{"formula": "otherwise H-terminated Si(001)-2×1", "case": "band of the scissor of BH2 bonded to two Si (one mode per cell) at the reacting site after the step B2H6(g) → BH3* + BH3(g) (at the two atoms of one dimer (bare Si and bare Si)), A_cell = 2.4 nm²", "xc": "PBEsol", "remark": "the product may have lower forms", "harmonic frequency [cm^-1]": 1006}
{"formula": "alpha-cristobalite SiO2 (101) surface carrying 4.9 × 10¹⁴ single silanols/cm²", "case": "band of the O-Si stretch of SiH3 bonded to O (mixed with the Si-O stretch of O bonded to Hf and Si; symmetric Hf-O stretch of O bonded to Hf and Si; one mode per cell) at the reacting site after the step Hf-O-H* + SiH3(NiPr2) → Hf-O-SiH3* + HNiPr2 (earlier: HfCl4 binds at O-H and loses Cl as HCl, then H2O replaces the grafted group's Cl with OH, releasing HCl (three times)), A_cell = 1.6 nm²", "xc": "r2SCAN+rVV10", "remark": "such values missed their lab check in r2SCAN+rVV10; the product may have lower forms", "harmonic frequency [cm^-1]": 1075, "harmonic wavenumber after deuteration (H → D) [cm^-1]": 1071}